Simulation summary

Calculations on a neutral Zr-on-Al antisite (next to 9 Al, 4 Cu and 1 Zr) in ZrCu5Al7 [C2] (26-atom cell, from the pure elements) with vdW-DF-cx (remark: doubtful: it includes the strain energy of another functional's geometry) yield an E<sub>f</sub> of 0.69 eV.
Calculations on a neutral missing O atom (VO) (site 1 of 4) in In<sub>3</sub>GeO<sub>6</sub> [Cmc2<sub>1</sub>] (40-atom simulation cell, with respect to the elemental phases) with MACE-MPA-0 (machine-learned potential) (remark: doubtful) yield an E<sub>f</sub> of 2.43 eV.
Calculations on a neutral missing O atom (VO) (site 1 of 3) in LaInO<sub>3</sub> (lanthanum indium oxide) [P2<sub>1</sub>/m] (30-atom simulation cell, with respect to the elemental phases) with DFT (PBEsol) yield an E<sub>f</sub> of 3.66 eV.
With PET-OMAD-S (machine-learned potential), we obtain for a neutral N vacancy in V3GaN [Cmcm] (30-atom cell, from the pure elements) an E<sub>f</sub> of 4.01 eV.
With DFT (PBEsol), we obtain for a neutral F self-interstitial (F<sub>i</sub>) in AgHgF<sub>6</sub> [P-1] (32-atom simulation cell, with respect to the elemental phases) an E<sub>f</sub> of 0.55 eV.
Calculations on a neutral missing Ba atom (VBa) (6-fold site) in Ba<sub>4</sub>MgAg<sub>2</sub> [P6<sub>3</sub>/mmc] (42-atom simulation cell, with respect to the elemental phases) with SOGGA (remark: doubtful: it includes the strain energy of another functional's geometry) yield an E<sub>f</sub> of 0.71 eV.
Calculations on the neutral O interstitial (O<sub>i</sub>) in In<sub>5</sub>P<sub>3</sub>AsSb [Cm] (30-atom simulation cell, with respect to the elemental phases) with DFT (PBEsol) yield an E<sub>f</sub> of -1.47 eV.
Calculations on a neutral Nb antisite on the Zr site (NbZr) in Zr<sub>2</sub>NbSi<sub>2</sub> [P4/mbm] (30-atom simulation cell, with respect to the elemental phases) with hybrid DFT (HSE06) (remark: doubtful: it includes the strain energy of another functional's geometry) yield an E<sub>f</sub> of 0.49 eV.